Simulation summary

freestanding Hf0.5Zr0.5O2 membrane with (211) faces and 5 cation layers, derived from the antipolar orthorhombic Pbca polymorph, indexed on a 10.0 × 5.2 × 5.1 Å cell, Hf and Zr in alternate planes, at -1.5% biaxial strain, bare; r²SCAN+rVV10 (remark: not checked against measurements; the k-mesh can miss a band edge); electron affinity (from the bulk band edge, face with the higher vacuum level): 3.12 eV; electron affinity (from the bulk band edge, face with the lower vacuum level): 3.06 eV